| compound | case | method | remark | result |
|---|---|---|---|---|
| 180° polarization domain wall on (10-10) in wurtzite-structure Al0.574Mg0.213Ti0.213N | zigzag IDB*, single disorder realization, 216 sites | r2SCAN on r2SCAN+rVV10 geometries | not checked against measurements | wall energy 184 mJ/m²; mean barrier for the wall to move one step, held flat 298 mJ/m² |
| PhSH adsorbed on TiN(111), with a full layer of O in the places of the next N, and H on one O in three | molecular adsorption, coverage 1.08 nm⁻² | vdW-DF2 | not checked against measurements; an idealized termination | adsorption energy (negative if bound) -0.75 eV |
| H_fcc/Ru(0001) at θ_H = 1 | Si atom (in C7H20NSi, which has no bond to the surface; bonded to 3 C and N) of reacted SiMe3(NEt2) (turned into C7H20NSi (with H from the slab, with no bond to the surface)), coverage = 0.99/nm2 | RPBE ΔSCF on r2SCAN+rVV10 geometries | not checked against measurements; other products may be lower; the hole is probably overscreened in this small cell; a charge-transfer final state, so the main line may lie higher | core-level Si 2p3/2 binding-energy shift (relative to Si bonded to N and 3 C in gaseous SiMe3(NEt2), after adding the adsorbate-free surface's work function) 1.72 eV |
| Ge(100)-p(2×2) + 12.5 O/nm², adsorbed on the bare buckled-dimer surface | removal of one surface atom as GeO(g), surface area of 1.28 nm² per cell | r2SCAN+rVV10 | not checked against measurements; a rebuilt layer, which a real surface needn't reach; an upper bound | removal energy (at the easiest site found, with any ligands taken from the surface) 2.81 eV |